With PBEsol, we obtain for Li₈Te₃O (#221) a reciprocal of the direction-averaged inverse hole effective mass of 0.602 mₑ and a largest normal-mode wavenumber at the simulation cell's Brillouin-zone center of 488.8 cm^-1.